Formula; System; Functional; Remark; Standard Gibbs free energy change at 25 °C [kJ/mol]
aqueous conversion of [Sb(C4H3O6)(OH)]⁻ (distorted trigonal pyramidal, singlet, ligand bound by 1 alcohol O and 1 carboxyl O, protonated at alcohol O) to [Sb(C4H3O6)(OH)(H2O)]⁻ (seesaw, singlet, ligand bound by 1 alcohol O and 1 carboxyl O, protonated at alcohol O); "balanced by liquid water; ligand, in any protonation state: L-tartrate"; ωB97M-V/SMD//B3LYP-D4 with no outer waters; not checked against measurements; 6.6